[DFT-PBEsol] InSb in P4/mmm, tetragonal: lowest optical phonon at the zone centre (negative if imaginary) = 17.46 cm⁻¹